When VWS2Se2 (space group P3m1) (same cell size and shape as TaWS2Se2) is calculated with PBE+D3(BJ), the magnetization M is 0.14 Bohr magnetons per atom.
When K2NiP2O7 (space group P21212) is calculated with PBE+U, the magnetization M is 0.00 Bohr magnetons per atom.
When WMoCo6 (space group P-6m2) (+2% uniaxial strain along [11-20]) is calculated with PBE, the magnetization M is 0.23 Bohr magnetons per atom.
We ran LDA on HfTi2VO8 (space group Cmmm) ((010) biaxial strain, ε = -1.6%) and found that its magnetization M is 0.08 Bohr magnetons per atom.
When Ni8CAs (space group P4/mmm) is calculated with PBE, the magnetization M is 0.16 Bohr magnetons per atom.
We ran PBE on Fe3CoMnNi (space group P4mm) (remark: doubtful) and found that its magnetization M is 0.94 Bohr magnetons per atom.
We ran PBE+U on CaGeCrO4 (space group Pnma) and found that its magnetization M is 0.00 Bohr magnetons per atom.
When BaSrCr2O6 (space group Fm-3m) is calculated with r2SCAN, the magnetization M is 0.00 Bohr magnetons per atom.
When MnPS3 (space group C2/m) is calculated with r2SCAN, the magnetization M is 0.00 Bohr magnetons per atom.
When HVO2 (space group Cmcm) is calculated with r2SCAN, the magnetization M is 0.50 Bohr magnetons per atom.
We ran r2SCAN on Nb3VO8 (space group Cmmm) (uniaxial strain ε = -3% along [010]) (remark: not the ground state) and found that its magnetization M is 0.33 Bohr magnetons per atom.
When unstrained Fe (bcc, Im-3m) is measured, the saturation moment per atom is 2.2 μB (0 K). We ran PBE on bcc Fe (space group Im-3m) (-3.6% uniaxial strain along [001], other dimensions held) and found that its magnetization M is 2.03 Bohr magnetons per atom.